Calculated properties

According to PBEsol on HSE06 geometries, C_O–Ti_Zr in monoclinic zirconium(IV) oxide (charge +1, spin 1/2, on the O site with 3 Zr at a mean 2.09 Å, about C1 symmetry, nucleus: Zr with 6 O at 2.04 to 2.28 Å and 1 C at 2.69 Å, 2.69 Å from the atom with the most spin) (remark: hardly checked against measurements for such a metal; this charge is never the stable one; the isotropic part lacks core polarization) has a ⁹¹Zr anisotropic hyperfine coupling constant b (A∥ = a + 2b) of -1.92 MHz.